Task: estimate the r2SCAN on HSE06 geometries result for Ca on Ga's site next to Zr on Ga's site in beta-Ga2O3 (C2/m) (charge +1, spin 1/2, on the Ga site with 6 O at a mean 2.00 Å and the Ga site with 6 O at a mean 2.00 Å, about C1 symmetry, nucleus: Ca with 6 O at 2.15 to 2.31 Å, part of the defect, 2.29 Å from the atom with the most spin) (remark: the isotropic part lacks core polarization).
Answer: isotropic ⁴³Ca hyperfine coupling a 2.78 MHz and axial ⁴³Ca hyperfine coupling b (A∥ = a + 2b) -0.28 MHz

Q: What does rev-vdW-DF2 give for the band of the Al-F stretch of F bonded to Al (one mode per cell) at the reacting site after the step MoF6 → MoF5* + F* on bare α-Al2O3(0001) (1.4 nm² cell) (remark: not checked against measurements; the product may have lower forms)?
A: The infrared intensity (per cell, field normal to the surface) is 87 km/mol.

Q: What does TASK on r2SCAN+rVV10 geometries give for a polar Pca2_1 HfO2(001) slab between the (110) faces of two tungsten electrodes shorted together (monodomain film of 10 cation layers, body-centered cubic tungsten strained to match it, abrupt interfaces, cubic fluorite as the nonpolar reference) (remark: the same calculation in r2SCAN+rVV10 missed its lab check; includes any change in the interface's bonding)?
A: The change in the electron barrier on polarization switching (pointing away from the electrode minus toward it) is -0.52 eV.

Q: What does G0W0@ωB97X-D3(BJ)//ωB97X-D3(BJ) give for gaseous Rh(C2H4) (name: (ethylene)rhodium) (remark: not checked against measurements)?
A: The binding energy of occupied level 7 (counted from the highest, with levels of like energy grouped) is 8.3 eV, the binding energy of occupied level 8 (counted from the highest, with levels of like energy grouped) is 8.7 eV, the binding energy of occupied level 9 (counted from the highest, with levels of like energy grouped) is 10.4 eV, the binding energy of occupied level 10 (counted from the highest, with levels of like energy grouped) is 10.6 eV, the binding energy of occupied level 11 (counted from the highest, with levels of like energy grouped) is 12.5 eV and the binding energy of occupied level 12 (counted from the highest, with levels of like energy grouped) is 14.3 eV.

Q: What does r2SCAN on r2SCAN+rVV10 geometries give for a surface Si atom (bonded to 3 Si, and to Sb of the adsorbate; level with the adsorbate-free surface's top heavy atom) beside the adsorbed product of the step Si-H* + Sb(OEt)3 → Si-Sb(OEt)2* + EtOH on H–Si(100)(2×1) with one Si–H bond per dimer atom (surface coverage 0.85 nm⁻²) (remark: the product may have lower forms; less sure, as electrons probably drifted into a level that the hole pulls down)?
A: The Bader charge of Si (with the core hole, counting its charge) is -1.27 e.

Task: estimate the HSE06+D3(BJ)//r2SCAN+rVV10 result for a 6-atom Ni cluster on bare rutile TiO2(110) (unreacted with the surface) (remark: the same calculation in r2SCAN+rVV10 missed its lab check; the program warned about an electronic state; depends on the slab's thickness).
Answer: energy of the heaped or upright form less the flat-lying form -0.56 eV

Q: What does r2SCAN+rVV10 give for Pca2_1 Hf0.5Zr0.5O2:Sr with 3.12% Sr on the cation sublattice and 1.56% compensating plus 1.56% uncompensated V_O on the O sublattice (0 GPa, Zr16Hf15SrO62 quasirandom supercell, single configuration)?
A: The effective coordination number of O is 3.4 and the mean bond length of O is 2.137 Å.

Task: estimate the DLPNO-CCSD(T)/CBS//B3LYP-D4 plus ωB97M-V/SMD solvation result for HF2⁻-induced rupture of the Si–O linkage of Si(OH)3-OH in aqueous medium (associative alternative to the lowest reaction path identified, at 1 M etchant with 4 more explicit waters) (remark: this method missed its lab check).
Answer: Gibbs energy barrier at 25 °C (largest rise from the reactants or any minimum reached first) 60.3 kJ/mol

Q: What does DFT (PBEsol) give for a single Pt adatom on Mo(211) (remark: the same calculation in r2SCAN+rVV10 missed its lab check on barriers)?
A: The hopping diffusion barrier in the easiest direction is 0.398 eV, the hopping diffusion barrier in the second easiest direction is 1.286 eV and the barrier for exchange with a surface atom is 1.452 eV.

Task: estimate the r2SCAN on HSE06 geometries result for the silicon-gallium pair (Si_Zr–Ga_Zr) in monoclinic zirconium dioxide (charge 0, spin 1/2, about C1 symmetry, nucleus: Zr with 7 O at 2.04 to 2.36 Å, 2.16 Å from the atom with the most spin) (remark: a lower, rearranged state exists; the isotropic part lacks core polarization; in a test radical the isotropic part was over 25% off the all-electron value).
Answer: axial ⁹¹Zr hyperfine coupling b (A∥ = a + 2b) -0.44 MHz

Q: What does PBEsol on HSE06 geometries give for the oxygen-hafnium pair (O_i–Hf_La) in hexagonal lanthana (charge 0, spin 1/2, about Cs symmetry, nucleus: La with 7 O at 2.37 to 2.72 Å, 2.42 Å from the atom with the most spin) (remark: this charge is never the stable one; the isotropic part lacks core polarization)?
A: The isotropic ¹³⁹La hyperfine coupling a is 59.2 MHz and the axial ¹³⁹La hyperfine coupling b (A∥ = a + 2b) is 23.9 MHz.

Q: What does r2SCAN on r2SCAN+rVV10 geometries give for a C atom (in C8H13Pt; bonded to H, 2 C and Pt; one of 4 alike) of the adsorbed product of the step Pt(MeCp)Me3 → Pt(MeCp)Me2* + Me* on adsorbate-free Rh (111) facet (surface coverage 1.01 nm⁻²) (remark: the product may have lower forms)?
A: The Bader charge of C (ground state) is -0.10 e and the range of the initial-state C 1s shifts over the like atoms (highest less lowest) is 0.42 eV.

Task: estimate the r2SCAN meta-GGA result for hydrogen interstitial close to the amorphous La2O3/amorphous HfO2 interface (d = 1.2 Å from interface 1 into a-La2O3, bonding: 1 O (q = +1), 3 La (q = -1)) (remark: one site in one model; includes a wider rearrangement of the stack; the H stays a proton, with its electrons on the stack's own atoms; not converged with the cell's size; the same calculation in HSE06 missed its lab check).
Answer: effective correlation energy U (charge 0) -2.12 eV

Q: What does HSE06 hybrid DFT give for the tantalum-carbon pair (Ta_Hf–C_O) in ferroelectric orthorhombic hafnia (most stable configuration of each charge state) (remark: its two charges lie on unlike sites or axes; not checked against measurements)?
A: The transition level above valence band (-1/-3) is 5.36 eV, the pressure coefficient of the transition level's height above the valence band (-1/-3) is 23 meV/GPa and the pressure coefficient of the transition level's depth below the conduction band (-1/-3) is -14 meV/GPa.

Q: What does r2SCAN+rVV10 give for polar orthorhombic Hf0.5Zr0.5O2 (space group Pca2₁) ((101) thin film, in-plane biaxial strain -3%, one Hf16Zr16O64 quasirandom supercell, homogeneous ferroelectric switching along the polar/spacer layer-exchange path)?
A: The volume per cation site (at the transition state) is 33.59 Å³ and the calculated band gap (at the transition state) is 4.74 eV.

Q: What does r2SCAN+rVV10 give for a freestanding Hf0.5Zr0.5O2 membrane with (210) faces and 8 cation layers, derived from the antipolar orthorhombic Pbca polymorph (indices based on a 10.0 × 5.2 × 5.1 Å unit cell, layered Hf/Zr ordering, 3 adsorbed H2O per face, 73 Å² surface cell) (remark: not checked against measurements; sensitive to the arrangement of H)?
A: The spacing between cation layers 1 and 2 (counted from the face with the higher vacuum level) is 1.519 Å, the spacing between cation layers 2 and 3 (counted from the face with the higher vacuum level) is 2.084 Å, the spacing between cation layers 3 and 4 (counted from the face with the higher vacuum level) is 1.552 Å, the spacing between cation layers 4 and 5 (counted from the face with the higher vacuum level) is 2.071 Å, the spacing between cation layers 5 and 6 (counted from the face with the higher vacuum level) is 1.551 Å and the spacing between cation layers 6 and 7 (counted from the face with the higher vacuum level) is 2.084 Å.

Q: What does harmonic transition-state theory on optB88-vdW//rev-vdW-DF2 give for the reaction SiCl4* → SiCl3* + Cl* on Si-terminated Mo3Si(110) precovered with 3.7 PF3 per nm² (1.35 nm² cell) (remark: the same calculation in rev-vdW-DF2 missed its lab check on clean surfaces' barriers; a lower path may have been missed; DFT didn't follow the whole path; may be too fast, as any rise to the separated fragments isn't counted)?
A: The log10 of the forward rate constant in s⁻¹ (200 °C) is 2.8, the log10 of the forward rate constant in s⁻¹ (300 °C) is 4.4, the log10 of the forward rate constant in s⁻¹ (400 °C) is 5.5 and the log10 of the reaction probability per collision from the gas (300 °C, if the layer doesn't block it) is -5.6.

Q: What does transition-state theory on r2SCAN+rVV10 give for the reaction Ga-N-H* + TaCl5 → Ga-N-TaCl4* + HCl (next cycle's ligand exchange; following N-H* + GaMe3 → N-GaMe2* + CH4 and then N-GaMe2* + NH3 → N-GaMe(NH2)* + CH4 and then N-GaMe(NH2)* + NH3 → N-Ga(NH2)2* + CH4; the grafted Ga is bonded to one N and one NH2 of the surface) on β-Si3N4(0001) with 6.0 NH2 and 6.0 NH per nm² (1.50 nm² cell) (remark: this method missed its lab check on barriers; the products lie above the transition state)?
A: The log10 of the rate constant of crossing the barrier in s⁻¹ (from an intermediate, 100 °C) is 5.7, the log10 of the rate constant of crossing the barrier in s⁻¹ (from an intermediate, 200 °C) is 7.5, the log10 of the rate constant of crossing the barrier in s⁻¹ (from an intermediate, 300 °C) is 8.7 and the log10 of the rate constant of crossing the barrier in s⁻¹ (from an intermediate, 400 °C) is 9.6.

Task: estimate the rev-vdW-DF2//r2SCAN+rVV10 result for the ligand transfer F* + Si(CH3)4 → CH3* + SiF(CH3)3, which hands CH3 to a top Li atom (originally bonded to 5 F) on (100) LiF (1.18 nm² surface cell) (remark: not checked against measurements).
Answer: adsorption energy before reaction (negative if bound) -0.25 eV, reaction energy (from the separated reactants to the separated products) 1.99 eV and reaction energy (from the separated reactants to the adsorbed products, before desorption) 2.65 eV

Q: What does RPBE//rev-vdW-DF2 give for CH3CH2I(ads) → CH3CHI(ads) + H(ads) on MeCp-covered Ir(111) (1.9 MeCp/nm²) (surface cell area 1.61 nm²) (remark: not checked against measurements)?
A: The reaction energy (each species adsorbed separately) is 0.33 eV.

Q: What does DD-RSH-CAM give for a chlorine substitutional on selenium (Cl_Se) in MgZn7Se8 (No. 216) (site 16e of an ordered alloy, neighbours 3×Zn and 1×Mg, ⟨d⟩ = 2.47 Å)?
A: The distance from the Cl atom to its nearest neighbour, Mg (charge +1) is 2.42 Å and the displacement of the Cl atom from the lattice site (charge +1) is 0.02 Å.

Q: What does DD-PBE0 on HSE06 geometries give for a molybdenum substitutional on silicon (Mo_Si) in 3C-silicon carbide (3C polytype, charge +1, spin 1/2, about D2d symmetry, nucleus: Si with 4 C at 1.88 to 1.89 Å, 5.34 Å from the atom with the most spin, mean of 8 alike) (remark: the isotropic part lacks core polarization)?
A: The isotropic ²⁹Si hyperfine coupling a is -1.47 MHz and the axial ²⁹Si hyperfine coupling b (A∥ = a + 2b) is -0.11 MHz.

Task: estimate the RPBE on r2SCAN geometries result for the recoil ejection of SiCl2 from the surface of HCl-modified (4.1 nm⁻²) reconstructed a-SiO2 surface with OH (SiCl2 launched as a whole along the outward normal, its Si having 2 bonds to surface O and lying 2.29 Å below the outermost atom, 1.45 nm² surface cell, T = 0 K) (remark: not checked against measurements; a learned potential made the glass).
Answer: frozen-atom removal energy (to take neutral SiCl2 far away with every atom frozen) 9.07 eV

Task: estimate the r2SCAN meta-GGA result for cubic zinc-blende AlN with 25% of the cations substituted by Be and 25% by Ge (0 GPa, Al24Be12Ge12N48 quasirandom supercell, single configuration) (remark: not checked against measurements).
Answer: energy relative to the wurtzite phase 15.6 meV per formula unit

Task: estimate the harmonic transition-state theory on optB88-vdW//rev-vdW-DF2 result for the conversion of surface-bound SiC(CH3)(NCH3)2 to Me-amd and atomic silicon adsorbates on nickel (111) (Me-amd: N,N'-dimethylacetamidinate) (remark: the same calculation in rev-vdW-DF2 missed its lab check on barriers; the saddle has no imaginary mode on a rigid slab).
Answer: log10 of the forward rate constant in s⁻¹ (200 °C) 11.8, log10 of the forward rate constant in s⁻¹ (300 °C) 12.0, log10 of the forward rate constant in s⁻¹ (400 °C) 12.1 and log10 of the backward rate constant in s⁻¹ (300 °C, per site at unit coverages) -3.3

Task: estimate the rev-vdW-DF2 result for gaseous Ti2(thd)2(OiPr)6 in the saturated vapor over solid Ti2(thd)2(OiPr)6 (ordered model of a disordered molecular crystal, space group P-1, Z = 1 (primitive cell), hypothetical packing from the Hf analogue) (remark: this method missed its lab check on differences between like compounds; melting and decomposition are ignored; this method overstates metal-organics' vapor pressures, on average over tenfold; a very soft mode may overstate the entropy and pressure; this functional's sublimation energies depend on the pseudopotentials).
Answer: mole fraction (at the temperature where the vapor pressure is 1 Torr) 6.9e-06

Q: What does binary-encounter-Bethe (BEB) theory on G0W0 levels//ωB97X-D3(BJ) give for gaseous BiPh2 (name: diphenylbismuth) (remark: not checked against measurements)?
A: The total electron-impact ionization cross section at 50 eV is 32.9 Å², the total electron-impact ionization cross section at 70 eV is 33.9 Å², the total electron-impact ionization cross section at 100 eV is 32.3 Å², the total electron-impact ionization cross section at 200 eV is 24.9 Å², the total electron-impact ionization cross section at 500 eV is 14.3 Å² and the total electron-impact ionization cross section at 1000 eV is 8.60 Å².

Task: estimate the r2SCAN meta-GGA result for the silicon-fluorine pair (Si_Y–F_O) in cubic yttria (most stable configuration of each charge state) (remark: not checked against measurements).
Answer: relaxation volume (charge +2, Fermi level at the valence band top) -11.4 Å³, relaxation volume (charge +2, Fermi level at the conduction band bottom) -2.7 Å³, slope of the formation energy with tensile biaxial strain in the (001) plane (charge +2, Fermi level at the valence band top, minimum over orientations) 76 meV/%, slope of the formation energy with tensile biaxial strain in the (001) plane (charge +2, Fermi level at the valence band top, maximum over orientations) 121 meV/%, slope of the formation energy with tensile strain under uniaxial stress along [110] (charge +2, Fermi level at the valence band top, minimum over orientations) 16 meV/% and slope of the formation energy with tensile strain under uniaxial stress along [110] (charge +2, Fermi level at the valence band top, maximum over orientations) 65 meV/%

Q: What does r2SCAN meta-GGA give for a Ga atom (bonded to 4 O; 3.91 Å from the defect) (the lower in coupling of 2 such) at interstitial H (charge -1; as H on metal; nearest metals Ga at 1.6 Å, Ga at 1.7 Å, Ga at 2.8 Å, Ga at 3.0 Å and Ga at 3.1 Å) in amorphous ternary oxide containing gallium and zinc in a mole ratio of 5 to 1 (remark: such values missed their lab check; a learned potential made the glass; usually not the lowest form at this charge)?
A: The quadrupole coupling C_Q of ⁷¹Ga is 20.6 MHz and the field-gradient asymmetry η is 0.63.

Q: What does PBE0-D3(BJ) on r2SCAN+rVV10 geometries give for the reaction Sn-O + HCl → Sn-Cl + H-O of one molecule with one Sn-O bond in SnO2 glass (attack on Sn bonded to 6 O, cleaving one typical 2.05 Å bond to O that links 3 Sn, at 102° and 130° to that bond) (remark: a learned potential made the glass)?
A: The calculated gap of the cell at Γ (before the molecule comes) is 3.08 eV.

Q: What does rev-vdW-DF2 give for the elementary step CH3CH2I* → C2H5* + I* on the Ru(0001) surface precovered by 1.9 chd nm⁻² (1.59 nm² cell, chd: 1,3-cyclohexadiene) (remark: this method missed its lab check on clean surfaces' barriers; further bonds break past the saddle)?
A: The activation barrier from the adsorbed reactant is 0.16 eV and the reverse activation barrier from the separately adsorbed products is 1.66 eV.

Q: What does HSE06 ΔSCF on r2SCAN geometries give for an O atom (neighbours Zn at 1.89 Å (which has 4 O), Zn at 1.92 Å (4 O), Zn at 1.94 Å (3 O), Zn at 2.14 Å (4 O); 3.03 Å from the defect) at interstitial H (charge -1; as H on metal; nearest metals Zn at 1.6 Å, Zn at 2.0 Å, Zn at 2.7 Å, Zn at 2.9 Å and Zn at 3.0 Å) in amorphous ternary oxide containing gallium and zinc in a mole ratio of 1 to 2 (remark: not checked against measurements; a learned potential made the glass; usually not the lowest form at this charge; includes a lasting rearrangement of the glass; without the cell's charged background, about 0.2 eV higher per unit of positive charge)?
A: The core-level O 1s binding-energy shift (relative to its element's mean in the defect-free film) is -0.14 eV.